## Sc2InAlO6 (R3)
GGA-PBE results
second-order elastic constant C33: 251.7 GPa
second-order elastic constant C44: 80.84 GPa
Hill-averaged Poisson ratio: 0.291
polycrystalline longitudinal sound velocity: 7.727 km/s
transverse sound velocity v_t of the polycrystalline aggregate: 4.193 km/s
Debye temperature Θ_D from the average sound velocity: 619.7 K

## ordered Ga0.5Al0.5N (No. 156), -0.8% biaxial strain parallel to (0001)
GLLB-SC results
harmonic average of the effective mass of holes over crystal directions: 0.813 m0

## NbHfO4 (Cmmm), on the lattice of NbTiO4
MACE-MPA-0 (machine-learned potential) results
lowest ω_opt(Γ) (< 0 if imaginary): -101.1 cm-1

## Ti3Sb (Pm-3n), -1% uniaxial strain along [110]
PET-OMAD-S (machine-learned potential) results
E(ε) − E(0): 0.413 meV/atom
σ_uniaxial (tensile > 0): -0.814 GPa